MgTa₂Ir₃ (P4/mmm)
functional: r2SCAN meta-GGA
remark: metallic, and in good metals electrons carry most of the heat
bulk over shear modulus: 2.24
longitudinal sound speed: 4.40 km/s
transverse sound speed: 2.33 km/s
mean sound speed: 2.60 km/s
Debye temperature: 309 K
minimum lattice thermal conductivity: 0.80 W/(m K)